Calculated properties

| compound | symmetry | method | net moment [μB/atom] |
|---|---|---|---|
| cubic TlIn3P4 | P-43m, no. 215 | DFT-r2SCAN | 0.0 |